First-principles data

HSE06 on r2SCAN geometries predicts that an In atom (bonded to 6 O; 3.51 Å from the defect) at an O vacancy holding one H (charge -1; as H on metal; the missing O was bonded to 1 In, 1 Ga and 2 Zn; nearest metals Ga at 2.0 Å, In at 2.1 Å, Zn at 2.3 Å, Zn at 2.4 Å and In at 3.6 Å) in a-InGaZnO4 (remark: such values missed their lab check, which had only other elements; a learned potential made the glass; it may ionize in a larger cell; metals trap two of the electrons, and in HSE06 such forms are almost never as stable as charge +1) has a ¹¹⁵In nuclear quadrupole coupling constant (C_Q) of -148 MHz.